Within HSE06, ThLiNaF₆ in #102 is found to have a calculated min. direct gap of 8.90 eV, a calculated fundamental gap including spin–orbit effects of 8.63 eV and a calculated lowest direct bandgap including spin-orbit interaction of 8.63 eV.
Within HSE06, TlAgSnF6 in P312 is found to have a calculated min. direct gap of 4.76 eV, a calculated fundamental gap including spin–orbit effects of 4.51 eV and a calculated lowest direct bandgap including spin-orbit interaction of 4.59 eV.
Within HSE06, C₂H₆N₂O₂ in #14 is found to have a calculated min. direct gap of 6.48 eV and a calculated fundamental gap including spin–orbit effects of 6.48 eV.
Y2MgCrO6 in P-1 was studied in r²SCAN+U, where its calculated min. direct gap equals 0.95 eV.
Within HSE06, potassium tetrahydroborate in #137 is found to have a calculated min. direct gap of 7.41 eV and a calculated fundamental gap including spin–orbit effects of 7.40 eV.
Ba3Y2F12 in P4/mbm was studied in r2SCAN, where its calculated min. direct gap equals 8.03 eV.
Within r2SCAN, Na2PtRh2Se6 in C2/m is found to have a calculated min. direct gap of 1.13 eV and a calculated fundamental gap including spin–orbit effects of 0.93 eV.
Ca5Co2N6 in C2/c was studied in HSE06, where its calculated min. direct gap equals 1.73 eV.
SnTl₆Br₈ in #148 was studied in r²SCAN+rVV10, where its calculated min. direct gap equals 2.87 eV and its calculated fundamental gap including spin–orbit effects equals 2.58 eV.
Within HSE06, LaLiSe₂ in #166 is found to have a calculated min. direct gap of 3.21 eV and a calculated fundamental gap including spin–orbit effects of 2.33 eV.
Within r²SCAN+U+rVV10, Cs3KCo2Br8 in P-3m1 is found to have a calculated min. direct gap of 3.23 eV.
Within HSE06, CrSbTe in #198 is found to have a calculated min. direct gap of 0.97 eV and a calculated fundamental gap including spin–orbit effects of 0.73 eV.
SnPtO₄ in #10 was studied in HSE06, where its calculated min. direct gap equals 1.54 eV, its calculated fundamental gap including spin–orbit effects equals 1.71 eV and its calculated lowest direct bandgap including spin-orbit interaction equals 1.71 eV.
Within r²SCAN+rVV10, Ba3AlP3 in P21/c is found to have a calculated min. direct gap of 1.60 eV.
Within HSE06, Sr₂CN₂I₂ in #12 is found to have a calculated min. direct gap of 5.22 eV, a calculated fundamental gap including spin–orbit effects of 4.84 eV and a calculated lowest direct bandgap including spin-orbit interaction of 4.97 eV.
SrNiCr2O8 in R-3 was studied in HSE06, where its calculated min. direct gap equals 3.67 eV.